Calculated properties

amorphous InZnO_x (In/Zn = 5/1), In atom (bonded to 5 O and 1 H; to 5 O without the defect; 1.98 Å from the defect) at interstitial H (charge -1; as H on metal; nearest metals Zn at 1.7 Å, In at 2.0 Å, Zn at 2.5 Å, Zn at 3.2 Å and In at 3.3 Å) by LAK on r²SCAN geometries (remark: such values missed their lab check, which had only other elements; a learned potential made the glass; usually not the lowest form at this charge) → QCC C_Q for In-115 -131 MHz
amorphous InZnO_x (In/Zn = 2/1), In atom (bonded to 5 O and 1 H; to 6 O without the defect; 2.26 Å from the defect) at an O vacancy holding two H (charge 0; as two H on metals; the missing O was bonded to 4 In; nearest metals In at 2.1 Å, In at 2.3 Å, In at 2.4 Å, In at 2.8 Å and Zn at 3.7 Å) by HSE06 on r²SCAN geometries (remark: such values missed their lab check, which had only other elements; a learned potential made the glass) → QCC C_Q for In-115 -160 MHz
amorphous In-Ga-Zn oxide (In:Ga:Zn = 2:3:1), In atom (bonded to 5 O; to 6 O without the defect; 2.54 Å from the defect) at an O vacancy (charge +2; the missing O was bonded to 1 In, 2 Ga and 1 Zn; nearest metals Zn at 2.2 Å, Ga at 2.3 Å, Ga at 2.3 Å, In at 2.5 Å and Ga at 3.3 Å) by r²SCAN (remark: such values missed their lab check, which had only other elements; a learned potential made the glass; includes a lasting rearrangement of the glass) → QCC C_Q for In-115 259 MHz, electric field gradient asymmetry parameter 0.65
non-crystalline In–Ga–Zn oxide with [In]:[Ga]:[Zn] = 3:2:1, In atom (bonded to 5 O; 3.55 Å from the defect) at an O vacancy (charge +2; the missing O was bonded to 1 In and 2 Ga; nearest metals Ga at 1.7 Å, In at 2.3 Å, Ga at 2.9 Å, Ga at 3.0 Å and In at 3.5 Å) by LAK on r²SCAN geometries (remark: such values missed their lab check, which had only other elements; a learned potential made the glass) → QCC C_Q for In-115 -295 MHz
amorphous InGaO_x (In/Ga = 2/1), In atom (bonded to 6 O; 3.96 Å from the defect) at an O vacancy holding one H (charge +1; as H on metal; the missing O was bonded to 2 In and 2 Ga; nearest metals In at 1.9 Å, Ga at 2.0 Å, In at 2.1 Å, Ga at 2.9 Å and Ga at 3.6 Å) by r²SCAN (remark: such values missed their lab check, which had only other elements; a learned potential made the glass; includes a lasting rearrangement of the glass) → QCC C_Q for In-115 140 MHz, electric field gradient asymmetry parameter 0.39
amorphous In-Ga oxide (In:Ga = 1:1), In atom (bonded to 4 O; to 5 O without the defect; 3.70 Å from the defect) at an O vacancy (charge 0; the missing O was bonded to 1 In and 2 Ga; nearest metals In at 1.3 Å, Ga at 1.6 Å, In at 3.5 Å, Ga at 3.5 Å and Ga at 3.5 Å) by HSE06 on r²SCAN geometries (remark: such values missed their lab check, which had only other elements; a learned potential made the glass; includes a lasting rearrangement of the glass) → QCC C_Q for In-115 278 MHz
non-crystalline In–Ga–Zn oxide with [In]:[Ga]:[Zn] = 4:1:1, In atom (bonded to 6 O; 3.83 Å from the defect) at an O vacancy holding one H (charge -1; as H on metal; the missing O was bonded to 2 In, 1 Ga and 1 Zn; nearest metals Zn at 2.0 Å, In at 2.2 Å, In at 2.3 Å, Ga at 2.5 Å and Ga at 3.3 Å) by LAK on r²SCAN geometries (remark: such values missed their lab check, which had only other elements; a learned potential made the glass; it may ionize in a larger cell; metals trap two of the electrons, and in HSE06 such forms are almost never as stable as charge +1) → QCC C_Q for In-115 167 MHz
amorphous In-Ga-Zn oxide (In:Ga:Zn = 2:1:3), In atom (bonded to 6 O; 2.72 Å from the defect) at an O vacancy (charge +2; the missing O was bonded to 2 In and 2 Zn; nearest metals Zn at 1.8 Å, In at 2.6 Å, Zn at 2.6 Å, In at 2.7 Å and In at 3.4 Å) by HSE06 on r²SCAN geometries (remark: such values missed their lab check, which had only other elements; a learned potential made the glass; includes a lasting rearrangement of the glass) → QCC C_Q for In-115 -170 MHz
a-InGaZnO₄ at a low density of 5.24 g/cm³, In atom (bonded to 6 O; 3.64 Å from the defect) at an O vacancy with one H 3.1 Å away (charge -1; as H on metal; the missing O was bonded to 1 In, 2 Ga and 1 Zn; the metals nearest to the vacant site are Zn at 1.6 Å, In at 2.0 Å, Ga at 2.3 Å, In at 3.2 Å and Ga at 3.4 Å) by r²SCAN (remark: such values missed their lab check, which had only other elements; a learned potential made the glass; it may ionize in a larger cell; metals trap two of the electrons, and in HSE06 such forms are almost never as stable as charge +1) → QCC C_Q for In-115 269 MHz, electric field gradient asymmetry parameter 0.74
amorphous InZnO_x (In/Zn = 1/1), In atom (bonded to 5 O; 3.19 Å from the defect) at interstitial H (charge -1; as a hydroxyl; nearest metals In at 2.2 Å, Zn at 2.3 Å, Zn at 2.3 Å, Zn at 2.5 Å and Zn at 2.8 Å) by r²SCAN (remark: such values missed their lab check, which had only other elements; a learned potential made the glass; it may ionize in a larger cell; metals trap two of the electrons, and in HSE06 such forms are almost never as stable as charge +1) → QCC C_Q for In-115 -198 MHz, electric field gradient asymmetry parameter 0.41